Calculated properties

tetragonal Ag$_{5}$MgY$_{4}$ (#123)
functional: DFT-r2SCAN
absorption of a small sphere in water (400 to 700 nm): 32 μm²/μm³
absorption of a small sphere in water (700 to 1350 nm): 6.7 μm²/μm³

tetragonal SnZrRh$_{2}$ (#139)
functional: DFT-r2SCAN
absorption of a small sphere in water (400 to 700 nm): 9.6 μm²/μm³
absorption of a small sphere in water (700 to 1350 nm): 3.5 μm²/μm³

tetragonal AuZr$_{2}$Ge$_{2}$ (#127)
functional: DFT-r2SCAN
absorption of a small sphere in water (400 to 700 nm): 10 μm²/μm³
absorption of a small sphere in water (700 to 1350 nm): 4.6 μm²/μm³

orthorhombic Pd$_{3}$SrSi$_{2}$ (#74)
functional: DFT-r2SCAN
absorption of a small sphere in water (400 to 700 nm): 21 μm²/μm³
absorption of a small sphere in water (700 to 1350 nm): 9.3 μm²/μm³

hexagonal Mn$_{2}$MgC (#194)
functional: DFT-r2SCAN
absorption of a small sphere in water (400 to 700 nm): 17 μm²/μm³
absorption of a small sphere in water (700 to 1350 nm): 6.1 μm²/μm³

tetragonal ZnReTi$_{2}$ (#123)
functional: DFT-r2SCAN
absorption of a small sphere in water (400 to 700 nm): 8.2 μm²/μm³
absorption of a small sphere in water (700 to 1350 nm): 4.5 μm²/μm³

tetragonal Pt$_{4}$Pd$_{3}$Ti (#139)
functional: DFT-r2SCAN
absorption of a small sphere in water (400 to 700 nm): 11 μm²/μm³
absorption of a small sphere in water (700 to 1350 nm): 2.4 μm²/μm³

monoclinic Sn$_{4}$PtPd$_{2}$ (#12)
functional: DFT-r2SCAN
absorption of a small sphere in water (400 to 700 nm): 16 μm²/μm³
absorption of a small sphere in water (700 to 1350 nm): 3.8 μm²/μm³

orthorhombic Sn$_{3}$La$_{7}$C$_{2}$ (#65)
functional: DFT-r2SCAN
absorption of a small sphere in water (400 to 700 nm): 15 μm²/μm³
absorption of a small sphere in water (700 to 1350 nm): 5.5 μm²/μm³

Ru6Ga5Sb (Immm)
functional: DFT-r2SCAN
absorption of a small sphere in water (400 to 700 nm): 14 μm²/μm³
absorption of a small sphere in water (700 to 1350 nm): 13 μm²/μm³

VCoIrAl (F-43m)
functional: DFT-r2SCAN
absorption of a small sphere in water (400 to 700 nm): 5.9 μm²/μm³
absorption of a small sphere in water (700 to 1350 nm): 3.6 μm²/μm³

NbS3 (P21/m)
functional: r2SCAN+rVV10
absorption of a small sphere in water (400 to 700 nm): 14 μm²/μm³
absorption of a small sphere in water (700 to 1350 nm): 4.2 μm²/μm³

BiIn4Te3 (I4/mmm)
functional: r2SCAN+rVV10
absorption of a small sphere in water (400 to 700 nm): 13 μm²/μm³
absorption of a small sphere in water (700 to 1350 nm): 8.2 μm²/μm³

orthorhombic NbHfC (#31)
functional: DFT-r2SCAN
absorption of a small sphere in water (400 to 700 nm): 13 μm²/μm³
absorption of a small sphere in water (700 to 1350 nm): 6.1 μm²/μm³

tetragonal GaZnRh$_{4}$Fe$_{2}$ (#123)
functional: DFT-r2SCAN
absorption of a small sphere in water (400 to 700 nm): 9.5 μm²/μm³
absorption of a small sphere in water (700 to 1350 nm): 3.0 μm²/μm³

tetragonal NiHfP$_{2}$ (#129)
functional: DFT-r2SCAN
absorption of a small sphere in water (400 to 700 nm): 14 μm²/μm³
absorption of a small sphere in water (700 to 1350 nm): 4.2 μm²/μm³

cubic PtNi$_{2}$Se$_{4}$ (#227)
functional: DFT-r2SCAN
absorption of a small sphere in water (400 to 700 nm): 20 μm²/μm³
absorption of a small sphere in water (700 to 1350 nm): 5.3 μm²/μm³

cubic WTa$_{15}$ (#221)
functional: DFT-r2SCAN
absorption of a small sphere in water (400 to 700 nm): 18 μm²/μm³
absorption of a small sphere in water (700 to 1350 nm): 4.3 μm²/μm³

tetragonal Pd$_{8}$Sc$_{2}$Te (#123)
functional: DFT-r2SCAN
absorption of a small sphere in water (400 to 700 nm): 11 μm²/μm³
absorption of a small sphere in water (700 to 1350 nm): 3.1 μm²/μm³

tetragonal Al$_{4}$Cr$_{2}$Zr (#139)
functional: DFT-r2SCAN
absorption of a small sphere in water (400 to 700 nm): 10 μm²/μm³
absorption of a small sphere in water (700 to 1350 nm): 4.2 μm²/μm³

tetragonal PtRuMn$_{6}$ (#123)
functional: DFT-r2SCAN
absorption of a small sphere in water (400 to 700 nm): 12 μm²/μm³
absorption of a small sphere in water (700 to 1350 nm): 3.4 μm²/μm³

rhombohedral Cu$_{2}$MgCa (#166)
functional: DFT-r2SCAN
absorption of a small sphere in water (400 to 700 nm): 36 μm²/μm³
absorption of a small sphere in water (700 to 1350 nm): 4.9 μm²/μm³

rhombohedral SnInRh$_{3}$Se$_{2}$ (#166)
functional: DFT-r2SCAN
absorption of a small sphere in water (400 to 700 nm): 14 μm²/μm³
absorption of a small sphere in water (700 to 1350 nm): 3.8 μm²/μm³

rhombohedral LaSrSe$_{2}$ (#166)
functional: r2SCAN+rVV10
absorption of a small sphere in water (400 to 700 nm): 11 μm²/μm³
absorption of a small sphere in water (700 to 1350 nm): 27 μm²/μm³